| Compound | Symmetry | Case | Theory | Remark | Surface energy [J/m²] |
|---|---|---|---|---|---|
| InAl3N4 | I-42m | (102) slab | r²SCAN | - | 2.17 |
| rhodium orthophosphate (RhPO4) | Pnma | (010) slab | r²SCAN | - | 0.75 |
| MgZn3Se4 | P-43m | (110) surface | r²SCAN | - | 0.45 |
| Ni2Pt7 | I4/mmm | (103) slab | r²SCAN | - | 1.95 |
| Mn13Si2I24 | P-3 | (10-10) slab | r2SCAN+U+rVV10 | - | 0.26 |
| Ta4Rh9Pt7 | Pm | (101) surface | r²SCAN | - | 2.36 |
| AgIn(CO3)2 | R-3 | (01-12) slab | r2SCAN+rVV10 | - | 0.68 |
| Mg11Zn4VSe16 | I4/mmm | (301) surface | r²SCAN | - | 0.50 |
| Sr3B2N4 | Pm-3m | (100) slab | r²SCAN | may be polar | 1.10 |
| K2Sr14Ge3Te9 | R3 | (10-11) surface | r2SCAN+rVV10 | may be polar | 0.56 |
| PbSb2O6-type SrSb2O6 | P-31m | (0001) surface | r2SCAN+rVV10 | may be polar | 2.32 |
| TlInCl2 | P4mm | (210) slab | r2SCAN+rVV10 | perhaps lowered by a distortion | 0.28 |
| HfV26 | Im-3m | (100) slab | r²SCAN | - | 2.35 |
| Zr2TaC2N | P-3m1 | (01-12) slab | r²SCAN | - | 1.70 |
| Y3Ge4SiBr | Pmmn | (001) surface | r2SCAN+rVV10 | - | 0.22 |
| Ni4Ta2O9 | P-3c1 | (10-10) slab | r²SCAN | - | 1.20 |
| Ta35WN18 | P1 | (100) slab | r²SCAN | - | 2.95 |
| GeSi | P21 | (20-1) surface | r²SCAN | - | 1.34 |
| MgMo3N4 | P63mc | (10-10) surface | GGA-PBEsol | - | 2.17 |
| VFe4Co3 | R-3m | (11-20) surface | r²SCAN | - | 2.55 |
| Gd2B5 | P21/c | (111) slab | r²SCAN | - | 1.54 |
| NaNi2Si2 | I4/mmm | (105) slab, NSP calculation | r²SCAN | - | 1.07 |
| Ni7Ga2O10 | P-1 | (1-13) slab | r²SCAN | - | 1.02 |
| Ac2Pd6Si | Pmmn | (021) surface | LDA | - | 1.37 |
| K3TiS3 | Cmce | (203) slab | r²SCAN | - | 0.32 |
| LiZrTiTaC2S2 | R3m | (0001) surface | r²SCAN | - | 0.75 |
| V7Te10 | C2/m | (60-1) slab | r2SCAN+rVV10 | - | 0.77 |
| BaAc2GeSe2 | Pmmn | (010) slab | r2SCAN+rVV10 | - | 0.61 |
| Pb9TiO11 | P4 | (101) slab | r2SCAN+rVV10 | - | 0.49 |
| Mg2SnP2Te | I-4m2 | (116) slab | r2SCAN+rVV10 | - | 0.68 |
| LaRu2SbN | Cmcm | (131) slab | r²SCAN | - | 1.34 |
| nickel(II) chromate (NiCrO4) | Cmcm | (010) slab | r2SCAN+U | - | 0.73 |